Simulation summary

CdHgAsBr in R3m, -3.6% uniaxial strain along [0001] | DFT-PBEsol | average transverse strain 0.747 %
ordered W0.25Mo0.75Te2 in No. 187, uniaxial strain ∥ [0001]: +1% | rev-vdW-DF2 | average transverse strain -0.067 %